Simulation summary

| Crystal | Symmetry | Case | Method | Calculated band gap Eg [eV] | experimental value |
|---|---|---|---|---|---|
| La2Ni2AsP | P-6m2 | - | r²SCAN | 0.00 | - |
| CsAgSnCl6 | P312 | sheared by +2.25% between the [11-20] and [1-100] axes | AM05 | 1.89 | - |
| ZnTiO3 | P-1 | +2% (001) biaxial strain | HSEsol | 4.89 | unstrained ZnTiO3 (R-3): band gap = 3.1 eV |
| tetragonal PbTiO3 | P4mm | +1.2% shear strain between [100] and [001] | r²SCAN | 2.12 | - |
| MgAl2Se4 | I-42m | - | QSGW | 4.06 | - |
| NiIn | P63/mmc | - | r²SCAN | 0.00 | - |
| InBrI2 | Cm | - | HSE06+D3 | 2.75 | - |
| Rb2K2AuICl2 | P2/m | - | HSE | 3.60 | - |
| AcScSeO6 | P312 | - | mTASK | 3.97 | - |
| TiTaMoAl | Cmm2 | - | GAM | 0.00 | - |
| YAgS2 | P-3m1 | same cell size and shape as YAgSe2 | r²SCAN | 2.19 | - |
| Ga3AlSeTe5 | Cm | - | HSE | 1.24 | - |